Calculated properties

LC-ωPBE-D3(BJ)/SMD//B3LYP-D4 gives Si–Si bond scission by HF2⁻ in water for the silicon model cluster SiH2(SiH3)–SiH3 (extra explicit waters: 3, etchant: 1 M, mechanism: associative) (remark: this method missed its lab check; the change with temperature is unreliable; rough, as its top isn't a saddle) a log10 of the Eyring rate per bond in s⁻¹ (80 °C, 1 mol/L of etchant) of -7.4. rev-vdW-DF2 predicts that a parallel bilayer of InSe sliding from AbbA BccB to AbbA CaaC stacking (at -2% biaxial strain, sites lettered from the bottom, anions in capitals) (remark: not checked against measurements; sensitive to the choice of valence shells) has an energy of a shear domain wall (Frenkel-Kontorova model) of 0.610 eV/nm, an energy of a tensile domain wall (Frenkel-Kontorova model) of 1.036 eV/nm and a width of a tensile domain wall (Frenkel-Kontorova model) of 6.11 nm. CCSD(T)//PBE0-D3(BJ) predicts that the gas-phase reaction SiH3Me + HF → SiH2MeF + H2 has a reaction enthalpy at 298 K of -123.8 kJ/mol. DLPNO-CCSD(T)/CBS//B3LYP-D4 plus ωB97M-V/SMD solvation predicts that the aqueous-phase reaction between Si(NH2)(NHSiH3)3 and H3PO4 giving Si(NH2)(NHSiH3)2(OP(O)(OH)2) and SiH3(NH2) (1 M in pure H2O, no dissociation, no explicit solvent waters) (remark: checked against only a few measurements) has a Gibbs energy of reaction at 25 °C of -60.9 kJ/mol. HSE06 on r2SCAN+rVV10 geometries gives polar orthorhombic Hf0.5Zr0.5O2 (space group 29) with cation-site Ga at 6.25% and compensating O vacancies on 1.56% of the O sublattice ((001) layer, -3% biaxial strain, one quasi-random Hf15Zr15Ga2O63 structure, lowest polarization-inversion path found with no constraint on the path, 32 formula units) (remark: not checked against measurements; the path passes a structure below both polar states) a switching barrier of 31.8 meV per formula unit. r2SCAN+rVV10 predicts that the reaction Hf(NMe2)4 → C8H23HfN4* + H* (by C-H scission; Hf(NMe2)4 = tetrakis(dimethylamido)hafnium) at a full inhibitor layer of (dimethylamino)trimethylsilane (bound by SiMe3(NMe2) → SiC5H14N* + ½ H2; 2.0 per nm²) on clean Co(0001) (1.47 nm² surface unit cell) (remark: not checked against measurements; an unconfirmed saddle; the inhibitors move aside, over an unknown barrier) has a transition-state energy (relative to the separated reactants) of 0.13 eV and an activation barrier (from the adsorbed state) of 1.01 eV. r2SCAN ΔSCF on r2SCAN+rVV10 geometries gives a surface Ru atom (bonded to 9 Ru, and to Mo of the adsorbate; 0.1 Å below the adsorbate-free surface's top heavy atom) beside the adsorbed product of the step MoOCl4 → MoOCl3* + Cl* on clean Ru(0001) (adsorption density 0.99 nm⁻²) (remark: its lab check passed, but had no case like this; the product may have lower forms) a core-level Ru 3d5/2 binding energy (from the Fermi level, calibrated to one measured line) of 279.63 eV, a core-level Ru 3d5/2 binding-energy shift (relative to the substrate's own line) of -0.37 eV, an initial-state part of the Ru 3d5/2 shift (relative to the substrate's own line) of -0.38 eV and a final-state (screening) part of the Ru 3d5/2 shift (relative to the substrate's own line) of 0.01 eV. HSE predicts that V_O near the a-HfO2/a-In3GaZn2O8 interface (layer: amorphous HfO2, distance from interface 2: 4.3 Å, bonded atoms: 3 Hf, Fermi level: VBM of a-In3GaZn2O8, reference: O2 molecules) (remark: one site in one model; not checked against measurements) has a formation energy (charge 0) of 6.62 eV. r²SCAN gives an In atom (bonded to 5 O; 3.87 Å from the defect) at an O vacancy holding one H (charge -1; as H on metal; the missing O was bonded to 3 In and 1 Ga; nearest metals Ga at 1.4 Å, In at 2.0 Å, In at 2.5 Å, In at 3.6 Å and Ga at 3.9 Å) in amorphous multicomponent oxide with In, Ga and Zn cations in a mole ratio of 3:1:1 (remark: not checked against measurements; a learned potential made the glass; metals trap two of the electrons, and in HSE06 such forms are almost never as stable as charge +1; without the cell's charged background, about 0.2 eV higher per unit of positive charge; with the core hole its sign may differ) an initial-state In 1s binding-energy shift (relative to its element's mean in the defect-free film) of -0.12 eV and an initial-state In 1s binding-energy shift (relative to the same atom without the defect) of 0.00 eV. GGA-PBEsol gives a solute Ag atom at the [1-10] symmetric tilt CSL boundary Σ27(115) in fcc Cu (areal solute density 1/1.00 nm⁻²) (remark: the same calculation in r2SCAN missed its lab check) a segregation energy from a substitutional site in bulk Cu (negative if bound) (most stable site) of -0.48 eV. HSE06 on r2SCAN geometries predicts that an In atom (neighbours O at 2.05, 2.14, 2.15, 2.15 and 2.31 Å; nearest metal In at 3.20 Å; 2.2 Å from the defect) at an O vacancy (charge +1; the missing O was bonded to 3 In; nearest metals In at 2.0 Å, In at 2.0 Å, In at 2.2 Å, Ga at 3.5 Å and Zn at 3.7 Å) in amorphous multicomponent oxide with In, Ga and Zn cations in a mole ratio of 3:1:2 (remark: a learned potential made the glass; this form is never the stable one in HSE06) has a net s spin on the atom (in its PAW sphere) of 0.015 electrons, a net p spin on the atom (in its PAW sphere) of 0.011 electrons and a net d spin on the atom (in its PAW sphere) of 0.005 electrons. CCSD(T)//ωB97X-D3(BJ) gives the gas-phase dissociation SiCl2(OiPr) → SiCl(OiPr) + Cl (remark: not checked against measurements) a bond dissociation energy at 0 K of 2.64 eV.